Simulation summary

Within LC-ωPBE-D3(BJ)/SMD//B3LYP-D4, the aqueous cleavage of the Si-N bond of SiF-NH at a corner of the cage Si4(NH)6, whose other corners bear H (a cluster model of silicon nitride) by water (helped by H3PO4) (3 further explicit waters, etchant at 1 mol/L, associative path) (remark: this method missed its lab check) is found to have a relative Gibbs energy of the post-reaction complex (25 °C, separated reactants as zero) of -125.1 kJ mol⁻¹.
Within r2SCAN-D4/SMD//B3LYP-D4, the aqueous cleavage of the Si-N bond of Si(NH2)(OH)2-NHSiH3 (a cluster model of silicon nitride) by HF2⁻ (3 further explicit waters, etchant at 1 mol/L, associative path) (remark: this method missed its lab check) is found to have a relative Gibbs energy of the post-reaction complex (25 °C, separated reactants as zero) of -55.6 kJ mol⁻¹.
the reaction in which H2O2 in water oxidizes the germanium–silicon bond of the SiGe model cluster Ge(SiH3)(OH)2-SiH3 (1 further explicit water, etchant at 1 mol/L, multistep oxidation) was studied in PBE0-D3(BJ)/SMD//B3LYP-D4 (remark: this method missed its lab check), where its relative Gibbs energy of the post-reaction complex (25 °C, separated reactants as zero) equals -424.2 kJ mol⁻¹.
Within ωB97M-V/SMD//B3LYP-D4, Ti silicate Ti-O bond cleavage by H3PO4 (Ti(OH)3-OSi(OH)3 cluster, water as solvent) (3 further explicit waters, etchant at 1 mol/L, a path on which the metal first binds the new group) (remark: this method missed its lab check; includes the metal's uptake of water; the metal may hold too few waters; forms with a further bridge, which can be much lower, were left out) is found to have a relative Gibbs energy of the post-reaction complex (25 °C, separated reactants as zero) of 2.9 kJ mol⁻¹.